DFT results

| crystal | space group | case | measured | theory | remark | calculated E_gap [eV] |
|---|---|---|---|---|---|---|
| Te | C2 | - | Te (trigonal): band gap = 0.33 eV (thermal gap) | r2SCAN+D4 | doubtful: the gap is so narrow that the bands may be crossed or inverted | 0.11 |
| NiSi | - | (001) film, about 11 Å thick, with Al for the outermost Si | - | PBEsol | - | 0.00 |